Calculated properties

Crystal & Symmetry & Functional & Net magnetic moment [μB/atom] \\
\hline
Ni14CuGa & #38 & r²SCAN & 0.56 \\
Y10NiAl3 & #194 & r²SCAN & 0.17 \\
Sr4Co3C5 & P-1 & r²SCAN & 0.00 \\
La6Co2In & #12 & r²SCAN & 0.00 \\
LiBaFeF6 & #149 & r²SCAN+U & 0.56 \\
Zr6FeNi & #38 & r²SCAN & 0.00 \\
C4H4N2NiO10V4 & #63 & r²SCAN+rVV10 & 0.16 \\
ZrCo3Ga2 & #164 & r²SCAN & 0.00 \\
RbZrVF7 & #63 & r²SCAN+U & 0.00 \\
TiCoRhIr & #47 & r²SCAN & 0.00 \\
TlAgPuBr6 & P-31c & r²SCAN+U & 0.44 \\
MoFe2Ni & #123 & r²SCAN & 0.55 \\